According to scalar-relativistic r2SCAN, the potassium–selenium neutral-atom pair in isolation (lowest electronic state found, positive if the Se end is positive) has a μ at 1.8 Å separation of -5.12 D, a μ at 2 Å separation of -6.48 D, a μ at 2.2 Å separation of -7.37 D and a μ at 2.4 Å separation of -8.24 D.